Simulation summary

According to BEEF-vdW, Au3 Cu3 Y8 Zn2 [I4/mmm] (remark: doubtful: it includes the strain energy of another functional's geometry) has an alloy formation enthalpy from the P4/mmm parent compounds Y4Au3Zn and Y4Cu3Zn of 2.326 meV per atom.